{"compound": "gaseous ZnMe(OiPr)", "system": "name: isopropoxo(methyl)zinc", "method": "ωB97M-V without VV10//ωB97X-D3(BJ)", "total dipole moment [D]": 1.27}
{"compound": "pair of neutral H and Ne atoms in vacuum", "system": "positive sign corresponds to δ+ on Ne, lowest electronic state obtained", "method": "scalar-relativistic r2SCAN", "dipole moment at a separation of 0.05 Å [D]": 0.21, "dipole moment at a separation of 0.07 Å [D]": 0.44, "dipole moment at a separation of 0.1 Å [D]": 0.86, "dipole moment at a separation of 0.125 Å [D]": 1.23, "dipole moment at a separation of 0.15 Å [D]": 1.52, "dipole moment at a separation of 0.2 Å [D]": 1.89}
{"compound": "gaseous Si(OMe)3(dmae)", "system": "dmae: 2-dimethylaminoethoxo", "method": "PBE0-D3(BJ)", "permanent dipole moment [D]": 1.19, "ε_HOMO [eV]": -6.19, "calculated energy difference between the LUMO and the HOMO [eV]": 6.00, "zero-point vibrational energy [kJ mol⁻¹]": 720.3, "S° at T = 298 K [J/(mol K)]": 572, "harmonic vibrational frequency of the most intense IR band [cm⁻¹]": 1156}
{"compound": "gaseous MoCl5(NH2Me)", "method": "PBE0-D3(BJ)", "permanent dipole moment [D]": 3.71, "ε_HOMO [eV]": -7.32, "calculated energy difference between the LUMO and the HOMO [eV]": 2.52, "zero-point vibrational energy [kJ mol⁻¹]": 198.1, "S° at T = 298 K [J/(mol K)]": 478, "harmonic vibrational frequency of the most intense IR band [cm⁻¹]": 379}
{"compound": "pair of neutral Sr and In atoms in vacuum", "system": "positive sign corresponds to δ+ on In, lowest electronic state obtained", "method": "scalar-relativistic r2SCAN", "dipole moment at a separation of 1.3 Å [D]": -8.04, "dipole moment at a separation of 1.4 Å [D]": -8.20, "dipole moment at a separation of 1.5 Å [D]": -8.25, "dipole moment at a separation of 1.6 Å [D]": -2.47, "dipole moment at a separation of 1.8 Å [D]": -2.40, "dipole moment at a separation of 2 Å [D]": -2.38}
{"compound": "gaseous Si(NMe2)2(OiPr)2", "method": "PBE0-D3(BJ)", "permanent dipole moment [D]": 0.41, "ε_HOMO [eV]": -6.09, "calculated energy difference between the LUMO and the HOMO [eV]": 5.87, "zero-point vibrational energy [kJ mol⁻¹]": 957.3, "S° at T = 298 K [J/(mol K)]": 617, "harmonic vibrational frequency of the most intense IR band [cm⁻¹]": 1038}
{"compound": "gaseous ZnMe(OMe)", "system": "name: methoxo(methyl)zinc", "method": "ωB97M-V without VV10//ωB97X-D3(BJ)", "total dipole moment [D]": 1.58}
{"compound": "gaseous WCl(NH2)", "system": "name: amidochlorotungsten", "method": "ωB97M-V without VV10//ωB97X-D3(BJ)", "remark": "a ground state's spin is unsure", "total dipole moment [D]": 3.17}
{"compound": "pair of neutral Li and Hf atoms in vacuum", "system": "positive sign corresponds to δ+ on Hf, lowest electronic state obtained", "method": "scalar-relativistic r2SCAN", "dipole moment at a separation of 1.5 Å [D]": 0.03, "dipole moment at a separation of 1.6 Å [D]": -0.28, "dipole moment at a separation of 1.8 Å [D]": -1.95, "dipole moment at a separation of 2 Å [D]": -2.11, "dipole moment at a separation of 2.2 Å [D]": -2.21, "dipole moment at a separation of 2.4 Å [D]": -2.38}
{"compound": "gaseous VO(OMe)3", "method": "PBE0-D3(BJ)", "permanent dipole moment [D]": 0.50, "ε_HOMO [eV]": -7.92, "calculated energy difference between the LUMO and the HOMO [eV]": 6.22, "zero-point vibrational energy [kJ mol⁻¹]": 340.2, "S° at T = 298 K [J/(mol K)]": 445, "harmonic vibrational frequency of the most intense IR band [cm⁻¹]": 1143}
{"compound": "pair of neutral S and Cl atoms in vacuum", "system": "positive sign corresponds to δ+ on Cl, lowest electronic state obtained", "method": "scalar-relativistic r2SCAN", "dipole moment at a separation of 1.6 Å [D]": 0.96, "dipole moment at a separation of 1.8 Å [D]": 0.54}
{"compound": "pair of neutral Mg and Ca atoms in vacuum", "system": "positive sign corresponds to δ+ on Ca, lowest electronic state obtained", "method": "scalar-relativistic r2SCAN", "dipole moment at a separation of 0.9 Å [D]": 2.89, "dipole moment at a separation of 1 Å [D]": 2.62, "dipole moment at a separation of 1.1 Å [D]": 4.16, "dipole moment at a separation of 1.2 Å [D]": 4.41, "dipole moment at a separation of 1.3 Å [D]": 4.51, "dipole moment at a separation of 1.4 Å [D]": 4.66}